When the Si–N complex (SiGe–NGe) in Ge (at the measured lattice, charge -1, Cs symmetry) is calculated with r2SCAN, the length of the N–Si bond at the defect center in a supercell of 64 lattice sites with single-k-point sampling is 1.772 Å and the net spin magnetic moment is 0 μ_B.